Task: estimate the rev-vdW-DF2 result for AlH(CH3) on Al/Ir-terminated IrAl(110) with 7.8 preadsorbed Cl atoms/nm² (cell cross-section 1.02 nm^2) (remark: the layer rearranges into a higher form than its reference, and a lower one may exist).
Answer: d_min(Al–Ir), adsorbate Al to surface Ir 2.59 angstrom, d_min(H–Ir), adsorbate H to surface Ir 1.64 angstrom, Al–C bond length in the adsorbate 1.95 angstrom, C–H bond length in the adsorbate 1.10 angstrom and Al–H bond length in the adsorbate 1.91 angstrom